DFT results

the Σ81 (778)[1-10] symmetric tilt grain boundary in bcc Ta by PBEsol (remark: the same calculation in r2SCAN missed its lab check; a lower structure may exist; may depend on the cell's size) => grain boundary energy 1.400 J/m²
Σ43 (761)[-111] symmetric tilt grain boundary in bcc Nb by r2SCAN (remark: this method missed its lab check) => grain boundary energy 0.729 J/m², excess volume per unit area 0.07 Å